First-principles data

At the r2SCAN+rVV10 level, the reaction O-H* + HfI4 → O-HfI3* + HI at a full inhibitor layer of aniline (bound by aniline + OH* → C6H6N* + H2O; 4.2 per nm²) on amorphous HfO2 with 6.7 OH per nm² (1.19 nm² cell) (remark: one patch of a glass that a learned potential made) shows a Bader charge of the reacting H atom at the transition state of 0.14 e, a Bader charge of the reacting Hf atom at the transition state of 2.32 e and a Bader charge of the reacting I atom at the transition state of -0.10 e.